Computed values

PbZrBa2O6 (I4/m)
functional: optB88-vdW
mean electron effective mass: 0.34 electron masses